Computed values

We ran r²SCAN+D3(BJ)-ATM on BaAu2O2 (space group I41/amd) and found that its heat of formation is -1.28 eV/atom.

When Al$_{3}$SiCN$_{3}$ (space group Pm, monoclinic) is calculated with r²SCAN+D4 (remark: doubtful: it includes the strain energy of another functional's geometry), the heat of formation is -1.35 eV/atom.

When SrZnAgSn2 (space group I-4m2) is calculated with r2SCAN meta-GGA, the heat of formation is -0.39 eV/atom.

We ran PET-MAD-S 1.6+D3(BJ) (machine-learned potential) on Fr$_{2}$TlInBr$_{6}$ (space group Fm$\bar{3}$m, cubic) (remark: without LO-TO splitting) and found that its highest-frequency Γ mode without LO–TO splitting is 171 1/cm.

We ran GGA-PBEsol on Hf3GeO8 (space group I-42m) and found that its maximum phonon frequency at Γ (simulation cell) is 742.0 1/cm.

We ran MACE-MPA-0 (machine-learned potential) on Y2Ag2TeSSe2 (space group Cm) and found that its transverse acoustic velocity v$_{T}$ in polycrystalline form is 2.056 km/s and its Debye temperature from elastic constants is 232.0 K.

We ran r2SCAN meta-GGA on B27 TiSi ((001) plane strained biaxially by +0.5%) and found that its cell volume per atom is 14.8 Å3/atom.

We ran r2SCAN meta-GGA on ordered ZnS$_{0.75}$Te$_{0.25}$ (space group R3m, rhombohedral) (uniaxial [0001] strain of -4.5%) and found that its wavenumber of the lowest-lying optical phonon at the Brillouin zone centre (negative if imaginary) is 39.78 1/cm.

We ran r2SCAN meta-GGA on ordered Ga$_{0.5}$Al$_{0.5}$P (space group P$\bar{4}$m2, tetragonal) ((001) biaxial strain, ε$_{∥}$ = +1%, ε$_{⊥}$ = 0) and found that its mean nearest-neighbour distance is 2.380 angstrom, its shortest bond length from Ga to its first coordination sphere is 2.383 angstrom and its first-shell Ga bond distance (max.) is 2.383 angstrom.

When YZrF$_{6}$ (space group Fm$\bar{3}$m, cubic) is calculated with r²SCAN+rVV10, the cell volume per atom is 19.5 Å3/atom.

We ran r²SCAN+rVV10 on Ba$_{2}$NiCuAs$_{2}$ (space group P$\bar{6}$m2, hexagonal) (lattice parameters set to Ba$_{2}$NiAuAs$_{2}$ values) and found that its net magnetization is 0.05 μB/atom.

When BaZn$_{3}$In (space group I4mm, tetragonal) is calculated with HSE06 hybrid DFT, the cell volume per atom is 24.7 Å3/atom.